Compound & Symmetry & System & Functional & Remark & Result \\
\hline
(11-20) PtLi$_{2}$ surface & P6/mmm, no. 191 & 8.3 Å film & PBEsol & - & mean distance to the nearest neighbour 2.448 Å; distance between the film's outermost nuclei 6.375 Å; shortest distance between two atoms 2.303 Å \\
(10-10) ordered Sc$_{0.5}$In$_{0.5}$N surface & R-3m, no. 166 & 4.7 Å film & PBEsol & - & mean distance to the nearest neighbour 2.097 Å; distance between the film's outermost nuclei 4.905 Å; shortest distance between two atoms 1.986 Å \\
ZrN & - & thin film exposing the (10-10) face, about 11 Å thick, with C for the outermost N & PBEsol & - & mean distance to the nearest neighbour 2.250 Å; height between the outermost atoms 9.651 Å; distance from a replaced site to the nearest atom of the rest of the film 2.200 Å \\
(010) Pt$_{3}$S$_{2}$Se$_{4}$ surface & Cm, no. 8 & 5.6 Å film & LDA & - & mean distance to the nearest neighbour 2.366 Å; distance between the film's outermost nuclei 3.488 Å; shortest distance between two atoms 2.266 Å \\
(100) NiZrGe$_{2}$ surface & Pmn2$_{1}$, no. 31 & 3.9 Å film & PBEsol & - & mean distance to the nearest neighbour 2.465 Å; distance between the film's outermost nuclei 2.567 Å; shortest distance between two atoms 2.409 Å \\
(110) SrLi$_{4}$N$_{2}$ surface & I4$_{1}$/amd, no. 141 & 4.0 Å film & PBEsol & - & mean distance to the nearest neighbour 1.984 Å; distance between the film's outermost nuclei 3.193 Å; shortest distance between two atoms 1.807 Å \\
RuGe & Pm-3m & (110) surface, 17.2 Å film & PBE & - & mean distance to the nearest neighbour 2.581 Å; distance between the film's outermost nuclei 15.22 Å; shortest distance between two atoms 2.510 Å \\
(100) Bi$_{3}$Sr$_{2}$Rb$_{5}$ surface & I4/mmm, no. 139 & 11.7 Å film & PBEsol & - & mean distance to the nearest neighbour 3.549 Å; distance between the film's outermost nuclei 9.805 Å; shortest distance between two atoms 3.295 Å \\
(010) InYB$_{2}$N$_{4}$ surface & Cm, no. 8 & 5.8 Å film & PBE & - & mean distance to the nearest neighbour 1.628 Å; distance between the film's outermost nuclei 5.508 Å; shortest distance between two atoms 1.312 Å \\
GaNbO4 & C2/m & (110) surface, 7.2 Å film & PBEsol & - & mean distance to the nearest neighbour 1.837 Å; distance between the film's outermost nuclei 6.399 Å; shortest distance between two atoms 1.788 Å \\
(11-20) BeGeAs$_{2}$ surface & R3m, no. 160 & 5.7 Å film & LDA & - & mean distance to the nearest neighbour 2.255 Å; distance between the film's outermost nuclei 4.240 Å; shortest distance between two atoms 2.165 Å \\
(100) CoB surface & Pnma, no. 62 & 5.1 Å film & PBEsol & - & mean distance to the nearest neighbour 1.898 Å; distance between the film's outermost nuclei 3.990 Å; shortest distance between two atoms 1.809 Å \\
ordered HfS$_{1.5}$Se$_{0.5}$ & Cm, no. 8 & two-dimensional structure, 2 layers & r2SCAN+D3(BJ) & - & mean distance to the nearest neighbour 2.560 Å; height between the outermost atoms 9.046 Å; mean spacing of the layers 6.008 Å \\
TaNbN2 & Amm2 & (100) surface, 13.3 Å film & PBE & - & mean distance to the nearest neighbour 2.179 Å; distance between the film's outermost nuclei 11.65 Å; shortest distance between two atoms 2.035 Å \\
Ge$_{3}$Si$_{3}$P$_{4}$As$_{2}$ & Cm, no. 8 & two-dimensional structure, 2 layers & PBE+D3(BJ) & - & mean distance to the nearest neighbour 2.325 Å; height between the outermost atoms 11.45 Å; mean spacing of the layers 6.483 Å \\
PtSnSSe$_{3}$ & Pm, no. 6 & two-dimensional structure, 1 layer & rev-vdW-DF2 & - & mean distance to the nearest neighbour 2.509 Å; height between the outermost atoms 3.094 Å; lattice constant a 3.736 Å; lattice constant b 6.455 Å \\
(100) PdFeAs$_{2}$Se$_{2}$ surface & P2$_{1}$, no. 4 & 11.7 Å film & PBEsol & doubtful & mean distance to the nearest neighbour 2.322 Å; distance between the film's outermost nuclei 10.10 Å; shortest distance between two atoms 2.239 Å \\
(0001) WSiGe surface & P3$_{2}$12, no. 153 & 4.5 Å film & PBEsol & - & mean distance to the nearest neighbour 2.522 Å; distance between the film's outermost nuclei 2.926 Å; shortest distance between two atoms 2.464 Å \\
(11-20) ordered In$_{0.5}$Al$_{0.5}$As$_{0.5}$Sb$_{0.5}$ surface & R3m, no. 160 & 5.9 Å film & PBE & - & mean distance to the nearest neighbour 2.687 Å; distance between the film's outermost nuclei 4.928 Å; shortest distance between two atoms 2.484 Å \\
(11-20) ordered AlP$_{0.5}$Sb$_{0.5}$ surface & P3m1, no. 156 & 8.2 Å film & PBEsol & - & mean distance to the nearest neighbour 2.416 Å; distance between the film's outermost nuclei 7.288 Å; shortest distance between two atoms 2.316 Å \\
(110) Ru surface & Fm-3m, no. 225 & 8.1 Å film & PBE & - & mean distance to the nearest neighbour 2.570 Å; distance between the film's outermost nuclei 6.421 Å; shortest distance between two atoms 2.560 Å \\
Ta3Ge5Si & C2 & (001) surface, 20.3 Å film & PBE & - & mean distance to the nearest neighbour 2.614 Å; distance between the film's outermost nuclei 18.88 Å; shortest distance between two atoms 2.531 Å \\
SrCl$_{2}$ & - & thin film exposing the (010) face, about 13 Å thick, with Br for the outermost Cl & PBEsol & - & mean distance to the nearest neighbour 2.868 Å; height between the outermost atoms 12.40 Å; distance from a replaced site to the nearest atom of the rest of the film 2.934 Å \\
GaN & - & thin film exposing the (10-10) face, about 11 Å thick, with Al for the outermost Ga & PBE & - & mean distance to the nearest neighbour 1.891 Å; height between the outermost atoms 9.120 Å; distance from a replaced site to the nearest atom of the rest of the film 1.783 Å \\